tetragonal W5TiSb2 in P-4m2, no. 115 was studied in HSE06, where its lowest zone-centre optic mode frequency (negative when imaginary) equals 93.21 cm⁻¹.